| Formula | System | Functional | Remark | Isotropic hyperfine coupling constant of ¹⁷⁷Hf [MHz] | ¹⁷⁷Hf anisotropic hyperfine parameter b (A∥ = a + 2b) [MHz] |
|---|---|---|---|---|---|
| monoclinic HfO2 | O vacancy (VO), charge -2, spin 1, on the O site with 4 Hf at a mean 2.20 Å, about C1 symmetry, nucleus: Hf with 6 O at 2.05 to 2.29 Å, 3.3 Å from the atom with the most spin | HSE06 hybrid DFT | hardly checked against measurements for such a metal; the ground state is unsure; the orbital term is left out, and may be large; the isotropic part lacks core polarization | -5.27 | -1.54 |